Computed values

surface-fluorinated (-111)-oriented monoclinic HfO2 (fluorine areal density 18.3 nm⁻²), surface F atom (bonded to 2 Hf; 0.4 Å below the adsorbate-free surface's top heavy atom; one of 2 alike) beside intact adsorbed SiMe3Cl, θ = 0.76 nm⁻² by r²SCAN+rVV10 (remark: the surface is metastable, as it has a lower form; a bond of the surface opens) → F-Hf bond length (min) 1.98 Å, maximum F–Hf bond length 2.41 Å